DFT results

Task: estimate the HSE06 on r2SCAN geometries result for an In atom (bonded to 5 O and 1 H; to 5 O without the defect; 1.87 Å from the defect) at interstitial H (charge -1; as H on metal; nearest metals In at 1.9 Å, In at 1.9 Å, In at 2.7 Å, In at 2.7 Å and In at 3.4 Å) in glassy In₂O₃ (remark: such values missed their lab check, which had only other elements; a learned potential made the glass; usually not the lowest form at this charge; includes a lasting rearrangement of the glass).
Answer: ¹¹⁵In NQCC (C_Q) 158 MHz

Q: What does r2SCAN meta-GGA give for an In atom (with a share of the trapped electrons; neighbours O at 2.11, 2.18, 2.26 and 2.40 Å; nearest metal In at 3.18 Å; 1.63 Å from the defect) at an O vacancy (charge 0; the missing O was bonded to 2 In and 1 Ga; nearest metals In at 1.6 Å, In at 1.8 Å, In at 2.7 Å, Ga at 2.8 Å and Ga at 3.4 Å) in a-InGaZnO (In:Ga:Zn = 2:1:1) (remark: such values missed their lab check, which had only other elements; a learned potential made the glass)?
A: The ¹¹⁵In NQCC (C_Q) is -190 MHz and the η_Q is 0.28.

Q: What does LAK on r2SCAN geometries give for an In atom (bonded to 4 O and 1 H; to 4 O without the defect; 1.90 Å from the defect) at interstitial H (charge -1; as H on metal; nearest metals Zn at 1.7 Å, In at 1.9 Å, Ga at 2.9 Å, Zn at 3.4 Å and Zn at 3.5 Å) in a-InGaZnO (In:Ga:Zn = 1:1:2) (remark: such values missed their lab check, which had only other elements; a learned potential made the glass; usually not the lowest form at this charge)?
A: The ¹¹⁵In NQCC (C_Q) is 254 MHz.

Task: estimate the HSE06 on r2SCAN geometries result for an In atom (bonded to 5 O; 4.00 Å from the defect) at an O vacancy holding two H (charge 0; as two H on metals; the missing O was bonded to 2 In and 2 Zn; nearest metals Zn at 2.1 Å, In at 2.2 Å, Zn at 2.6 Å, In at 3.2 Å and Ga at 3.4 Å) in a-InGaZnO₄ (low density, 5.24 g/cc) (remark: such values missed their lab check, which had only other elements; a learned potential made the glass; includes a lasting rearrangement of the glass).
Answer: ¹¹⁵In NQCC (C_Q) 192 MHz

Task: estimate the HSE06 on r2SCAN geometries result for an In atom (bonded to 5 O at 2.06 to 2.21 Å) in amorphous In-Ga-Zn oxide (In:Ga:Zn = 4:1:1) (defect-free, quenched sample 4) (remark: such values missed their lab check, which had only other elements; a learned potential made the glass).
Answer: ¹¹⁵In NQCC (C_Q) 57 MHz

Q: What does HSE06 on r2SCAN geometries give for an In atom (bonded to 6 O at 2.12 to 2.22 Å) in a-InGaZnO (In:Ga:Zn = 2:3:1) (pristine, quenched model 2) (remark: such values missed their lab check, which had only other elements; a learned potential made the glass)?
A: The ¹¹⁵In NQCC (C_Q) is 128 MHz.

Q: What does LAK on r2SCAN geometries give for an In atom (bonded to 6 O; 3.43 Å from the defect) at interstitial H (charge -1; as a hydroxyl; nearest metals In at 2.7 Å, In at 2.7 Å, In at 2.9 Å, In at 3.1 Å and Zn at 3.1 Å) in amorphous In-Zn oxide (In:Zn = 1:1) (remark: such values missed their lab check, which had only other elements; a learned potential made the glass; it may ionize in a larger cell; metals trap two of the electrons, and in HSE06 such forms are almost never as stable as charge +1; includes a lasting rearrangement of the glass)?
A: The ¹¹⁵In NQCC (C_Q) is 148 MHz.

Task: estimate the r2SCAN with semicore states result for an In atom (bonded to 6 O at 2.09 to 2.40 Å) in a-InGaZnO (In:Ga:Zn = 2:2:1) (pristine, quenched model 4) (remark: such values missed their lab check, which had only other elements; a learned potential made the glass).
Answer: ¹¹⁵In NQCC (C_Q) 381 MHz

Q: What does HSE06 on r2SCAN geometries give for an In atom (bonded to 6 O at 2.10 to 2.60 Å) in a-InGaZnO (In:Ga:Zn = 2:1:2) (pristine, quenched model 3) (remark: such values missed their lab check, which had only other elements; a learned potential made the glass; the sign means little, as η is near 1)?
A: The ¹¹⁵In NQCC (C_Q) is -123 MHz.

Q: What does HSE06 on r2SCAN geometries give for an In atom (bonded to 6 O; 3.47 Å from the defect) at an O vacancy (charge 0; the missing O was bonded to 2 In and 1 Zn; nearest metals In at 1.7 Å, In at 1.9 Å, Zn at 2.1 Å, In at 3.4 Å and In at 3.5 Å) in amorphous In-Ga-Zn oxide (In:Ga:Zn = 10:1:1) (remark: such values missed their lab check, which had only other elements; a learned potential made the glass; it may ionize in a larger cell)?
A: The ¹¹⁵In NQCC (C_Q) is -91 MHz.

Task: estimate the r2SCAN meta-GGA result for an In atom (bonded to 6 O at 2.05 to 2.49 Å) in a-InGaZnO (In:Ga:Zn = 1:2:1) (pristine, quenched model 4) (remark: such values missed their lab check, which had only other elements; a learned potential made the glass).
Answer: ¹¹⁵In NQCC (C_Q) 205 MHz and η_Q 0.26

Task: estimate the HSE06 on r2SCAN geometries result for an In atom (bonded to 5 O; 3.48 Å from the defect) at an O vacancy holding one H (charge +1; as H on metal; the missing O was bonded to 4 Zn; nearest metals Zn at 1.8 Å, Zn at 1.8 Å, Zn at 2.4 Å, Zn at 2.9 Å and Zn at 3.1 Å) in amorphous oxide of In and Zn in the atomic ratio 1:5 (remark: such values missed their lab check, which had only other elements; a learned potential made the glass).
Answer: ¹¹⁵In NQCC (C_Q) -242 MHz

Task: estimate the LAK on r2SCAN geometries result for an In atom (bonded to 6 O; 3.57 Å from the defect) at an O vacancy holding one H (charge +1; as H on metal; the missing O was bonded to 3 In and 1 Zn; nearest metals In at 2.1 Å, In at 2.3 Å, Zn at 2.4 Å, In at 2.7 Å and Zn at 3.1 Å) in amorphous In-Ga-Zn oxide (In:Ga:Zn = 4:2:3) (remark: such values missed their lab check, which had only other elements; a learned potential made the glass).
Answer: ¹¹⁵In NQCC (C_Q) 224 MHz

Q: What does LAK on r2SCAN geometries give for an In atom (neighbours O at 2.04, 2.06, 2.13, 2.15 and 2.27 Å; nearest metal In at 3.17 Å; 2.32 Å from the defect) at interstitial H (charge +1; as a hydroxyl; nearest metals In at 2.3 Å, In at 2.5 Å, In at 2.6 Å, Ga at 2.6 Å and In at 3.2 Å) in a-InGaZnO (In:Ga:Zn = 5:1:3) (remark: such values missed their lab check, which had only other elements; a learned potential made the glass; the sign means little, as η is near 1)?
A: The ¹¹⁵In NQCC (C_Q) is 243 MHz and the η_Q is 0.93.

Task: estimate the r2SCAN meta-GGA result for an In atom (bonded to 6 O; 2.81 Å from the defect) at an O vacancy holding two H (charge +2; as one H on metal and a hydroxyl; the missing O was bonded to 2 In and 2 Zn; nearest metals Zn at 1.8 Å, Zn at 2.3 Å, In at 2.5 Å, In at 2.6 Å and Zn at 2.8 Å) in amorphous oxide of In and Zn in the atomic ratio 1:3 (remark: such values missed their lab check, which had only other elements; a learned potential made the glass).
Answer: ¹¹⁵In NQCC (C_Q) -198 MHz and η_Q 0.86

Task: estimate the HSE06 on r2SCAN geometries result for an In atom (bonded to 5 O; to 4 O without the defect; 3.22 Å from the defect) at interstitial H (charge -1; as a hydroxyl; nearest metals Zn at 2.4 Å, Ga at 2.5 Å, Zn at 2.6 Å, In at 2.8 Å and In at 3.0 Å) in a-InGaZnO (In:Ga:Zn = 5:1:6) (remark: such values missed their lab check, which had only other elements; a learned potential made the glass; it may ionize in a larger cell; metals trap two of the electrons, and in HSE06 such forms are almost never as stable as charge +1).
Answer: ¹¹⁵In NQCC (C_Q) 209 MHz

Task: estimate the LAK on r2SCAN geometries result for an In atom (bonded to 6 O; 2.79 Å from the defect) at interstitial H (charge +1; as a hydroxyl; nearest metals In at 2.6 Å, Zn at 2.7 Å, In at 2.7 Å, Ga at 2.7 Å and In at 2.8 Å) in a-InGaZnO (In:Ga:Zn = 3:1:1) (remark: such values missed their lab check, which had only other elements; a learned potential made the glass).
Answer: ¹¹⁵In NQCC (C_Q) -91 MHz

Task: estimate the LAK on r2SCAN geometries result for an In atom (bonded to 4 O and 1 H; to 5 O without the defect; 1.95 Å from the defect) at an O vacancy holding one H (charge +1; as H on metal; the missing O was bonded to 2 In and 2 Zn; nearest metals Zn at 1.9 Å, In at 2.1 Å, In at 2.3 Å, Zn at 2.9 Å and Zn at 3.5 Å) in amorphous In-Zn oxide (In:Zn = 1:2) (remark: such values missed their lab check, which had only other elements; a learned potential made the glass).
Answer: ¹¹⁵In NQCC (C_Q) 263 MHz

Q: What does LAK on r2SCAN geometries give for an In atom (bonded to 5 O at 2.08 to 2.29 Å) in amorphous In-Ga oxide (In:Ga = 2:1) (defect-free, quenched sample 1) (remark: such values missed their lab check, which had only other elements; a learned potential made the glass)?
A: The ¹¹⁵In NQCC (C_Q) is -195 MHz.

Task: estimate the HSE06 on r2SCAN geometries result for an In atom (bonded to 5 O; 3.91 Å from the defect) at interstitial H (charge +1; as a hydroxyl; nearest metals Zn at 2.5 Å, In at 2.5 Å, Zn at 2.7 Å, In at 2.8 Å and Ga at 3.5 Å) in amorphous In-Ga-Zn oxide (In:Ga:Zn = 3:1:2) (remark: such values missed their lab check, which had only other elements; a learned potential made the glass; includes a lasting rearrangement of the glass).
Answer: ¹¹⁵In NQCC (C_Q) 175 MHz

Task: estimate the LAK on r2SCAN geometries result for an In atom (bonded to 5 O; to 6 O without the defect; 2.10 Å from the defect) at an O vacancy (charge 0; the missing O was bonded to 2 In and 1 Zn; nearest metals Zn at 1.7 Å, In at 1.9 Å, In at 2.1 Å, In at 3.3 Å and Zn at 3.5 Å) in a-InGaZnO (In:Ga:Zn = 2:1:3) (remark: such values missed their lab check, which had only other elements; a learned potential made the glass; it may ionize in a larger cell).
Answer: ¹¹⁵In NQCC (C_Q) 285 MHz

Q: What does HSE06 on r2SCAN geometries give for an In atom (bonded to 5 O at 2.05 to 2.28 Å) in amorphous In-Zn oxide (In:Zn = 2:1) (defect-free, quenched sample 1) (remark: such values missed their lab check, which had only other elements; a learned potential made the glass)?
A: The ¹¹⁵In NQCC (C_Q) is -238 MHz.